Calculated properties

According to PBEsol, Au₃CuIn₄Zr₄ (P4̄3m) has an enthalpy of mixing ΔH_mix from the F4̄3m end members ZrAuIn and ZrCuIn of 9.275 meV/atom.